According to NEVPT2, trigonal Ca2MgO3 in P-3m1 has an energy of Ni²⁺'s ³T2 band of 0.918 eV, an energy of Ni²⁺'s ³T1(F) band of 1.56 eV and an energy of Ni²⁺'s ³T1(P) band of 3.19 eV.